Computed values

Task: estimate the LAK on r²SCAN geometries result for a Zn atom (bonded to 4 O; 2.21 Å from the defect) at an O vacancy (charge +2; the missing O was bonded to 1 In and 2 Zn; nearest metals Zn at 2.2 Å, In at 2.4 Å, Zn at 3.0 Å, Ga at 3.1 Å and Ga at 3.2 Å) in amorphous InGaZnO4 of low density (5.24 g/cm³) (remark: such values missed their lab check; a learned potential made the glass).
Answer: C_Q(⁶⁷Zn) 31.0 MHz